Simulation summary

B3 aluminium arsenide, point defect Oᵢ, in the q = -2 charge state by DFT-PBEsol → on-site force constant of O (in any direction) 9.5 eV/Å²
wurtzite aluminium nitride, point defect Oᵢ, neutral charge state by DFT (r2SCAN) → on-site force constant of O (softest direction) 3.2 eV/Å², on-site force constant of O (intermediate direction) 19.1 eV/Å², on-site force constant of O (stiffest direction) 45.7 eV/Å²
carbon (Fd-3m), point defect O_C, charge q = 0, 2S = 2 by hybrid DFT (HSE06) (remark: from a small supercell, whose images affect the defect strongly) → on-site force constant of O (softest direction) 16.7 eV/Å², on-site force constant of O (intermediate direction) 33.9 eV/Å², on-site force constant of O (stiffest direction) 45.1 eV/Å²
α-Ga2O3 (R-3c) by DFT (r2SCAN) → on-site force constant of O (softest direction) 9.3 eV/Å², on-site force constant of O (intermediate direction) 15.6 eV/Å², on-site force constant of O (stiffest direction) 21.4 eV/Å²